When the calcium rhodium silicide CaRh2Si2 [I4/mmm] is calculated with PBEsol, the density is 6.15 g/cm³ and the states at Fermi level is 0.30 per eV per atom.
We ran r2SCAN on YCuZnP2 [P3m1] and found that its formation energy is -0.91 eV per atom.